formula	space group	case	functional	remark	result
Hg₃Sb₂I₂	P-1	-	rVV10	doubtful: it relaxed to a cell whose proportions differ from the given one's by over 8%	density of states within about 0.2 eV of the Fermi level 0.085 states/eV per atom; shear modulus (Hill average) 7.23 GPa; Young's modulus (Hill average) 19.38 GPa; Poisson's ratio (Hill average) 0.339
Ta₅Rh	P4/mmm	+1% isotropic strain within the (001) plane	r2SCAN+SOC	-	density of states within about 0.2 eV of the Fermi level 0.804 states/eV per atom; energy relative to the unstrained cell 3.200 meV/atom; mean in-plane stress, positive in tension 2.843 GPa
CoB	Pnma	under biaxial strain of +1.6% in the (001) plane, other dimensions fixed	HLE17	-	density of states within about 0.2 eV of the Fermi level 0.233 states/eV per atom
Fe₂CoSn₃	Cmmm	-	DFT-LDA	-	density of states within about 0.2 eV of the Fermi level 0.830 states/eV per atom; spin polarisation near the Fermi level -53.99 %; largest spin moment on one atom 1.286 μB